First-principles data

dinickel silicide (P4/nmm, tetragonal) was studied in DFT (LDA) (remark: doubtful: it includes the strain energy of another functional's geometry), where its formation energy from the elements equals -0.5 eV atom⁻¹. Experimentally, Ni2Si (anti-PbCl2 type, low-temperature form, Pnma) has a formation enthalpy of -132 kJ/mol (298 K).
Within DD-RSH-CAM, Al5As4Sb (I-4m2) is found to have a calculated E$_g$ (direct) of 1.911 eV.
Within SOGGA, BaAg2 (P6/mmm) is found to have a density of states within about 0.4 eV of the Fermi energy of 0.442 states/eV per atom.
stannite copper cadmium germanium selenide (I$\bar{4}$2m, tetragonal) (+1.6% uniaxial strain parallel to [100]) was studied in PET-OMat-S+D3(BJ) (machine-learned potential), where its elastic strain energy equals 0.647 meV per atom and its axial stress under uniaxial loading (tensile positive) equals 0.567 GPa.
Zn$_3$SnSeTe$_3$ (P4/mmm, tetragonal) was studied in DFT (LDA), where its density of states within about 0.2 eV of the Fermi energy equals 0.244 states/eV per atom.
rhombohedral antimony (sheared by +2.25% between the [1$\bar{1}$00] and [0001] axes) was studied in DFT (PBEsol), where its density of states within about 0.2 eV of the Fermi energy equals 0.074 states/eV per atom, its elastic strain energy equals 1.815 meV per atom and its σ$_{shear}$ equals 0.858 GPa.
Within DFT (PBEsol), ScNbO4 (C2/m) (+2.4% biaxial strain in the (001) plane, other dimensions held) (remark: without LO-TO splitting) is found to have an ω$_{max}$(Γ) of 823 1/cm.
Within GFN1-xTB (tight binding), GeC (R-3m) is found to have an average volume per atom of 13 Å³/atom.
Ba2ScTiO6 (Fm-3m) was studied in DFT (PBEsol), where its calculated band-gap energy equals 0.0 eV.
Rb$_2$K$_3$AgO$_2$Te (Pmm2, orthorhombic) was studied in DFT (r2SCAN) (remark: doubtful), where its orientationally averaged effective hole mass (harmonic average) equals 2.093 mₑ.
Within SCAN, In$_3$Ga$_3$Sb$_4$As$_2$ (P3m1, trigonal) (remark: doubtful: it includes the strain energy of another functional's geometry) is found to have a formation energy from the elements of -0.2 eV atom⁻¹.
Zr$_3$Co$_4$Zn (R$\bar{3}$m, rhombohedral) was studied in BEEF-vdW, where its calculated band-gap energy equals 0.0 eV.
Cr$_2$Te$_3$Se (P2$_1$, monoclinic) was studied in DFT (r2SCAN), where its average distance d$_{avg}$ from Se to the 4 nearest atoms equals 2.735 Å and its average distance d$_{avg}$ from Te to the 4 nearest atoms equals 2.817 Å.
Be3ZnSeTe3 (R3m) was studied in DFT (LDA) (remark: doubtful: the result may owe much to the strain of another method's geometry), where its calculated band-gap energy equals 1.4 eV.
Ba$_2$SrAg (P4/mmm, tetragonal) was studied in DFT (r2SCAN), where its average volume per atom equals 47 Å³/atom.
PdSnF$_6$ (R$\bar{3}$, rhombohedral) (+1.5% equibiaxial strain in (0001)) was studied in DFT (r2SCAN) (remark: doubtful: two programs disagree under PBEsol), where its a-axis length equals 5.354 Å.
Within r²SCAN+D3(BJ)-ATM+SOC, Ga4AlN5 (I-4m2) is found to have an average volume per atom of 11 Å³/atom.
TaPtIn (F-43m) was studied in DFT (r2SCAN), where its average volume per atom equals 20 Å³/atom.
Cd6S4SeTe (P3m1) was studied in r²SCAN+D4 (remark: doubtful: the gap is so narrow that the bands may be inverted), where its electron effective mass equals 0.11 mₑ.
ZrNbTi$_2$N$_4$ (Pmm2, orthorhombic) was studied in DFT (PBEsol), where its lowest zone-centre optic mode frequency (negative when imaginary) equals 187.2 1/cm, its EPC constant λ equals 0.446 and its average distance an electron travels between collisions at room temperature equals 5.305 nm.
BrCl (Cmcm) (-0.5% biaxial strain in the (100) plane) was studied in r²SCAN+D3(BJ) (remark: doubtful: it relaxed to a cell whose proportions differ from the given one's by over 8%; without LO-TO splitting), where its ω$_{max}$(Γ) equals 279 1/cm.
IrNi$_3$ (Pm$\bar{3}$m, cubic) was studied in PBEsol+DMFT, where its calculated band-gap energy equals 0.0 eV.
ST12 germanium was studied in N12-SX, where its calculated band-gap energy equals 1.0 eV.
KCdSbCl$_6$ (P312, trigonal) (-3% (0001) biaxial strain, out-of-plane dimension fixed) was studied in optPBE-vdW, where its elastic strain energy equals 12.35 meV per atom and its average in-plane stress (tensile positive) equals -1.942 GPa.